| Formula | System | Method | Remark | Core-level Ti 2p binding-energy shift (relative to the same atom without the defect) [eV] | Initial-state part of the Ti 2p shift (relative to the same atom without the defect) [eV] | Final-state (screening) part of the Ti 2p shift (relative to the same atom without the defect) [eV] |
|---|---|---|---|---|---|---|
| amorphous HfO2 capacitor with TiN(001) electrodes and 5.2 excess O atoms per nm² | Ti atom (bonded to 4 N at 2.02 to 2.20 Å and 2 O at 2.07 to 2.23 Å; 2.2 Å from the defect's centre; in the electrode's outer plane) at an N vacancy (in the electrode's outer plane) in a stack | PBEsol ΔSCF on r2SCAN geometries | atoms' shifts narrowly missed their lab check; one small model of the interface; the stack has a lower, rebuilt form; atoms move off their sites | -0.05 | 0.43 | -0.48 |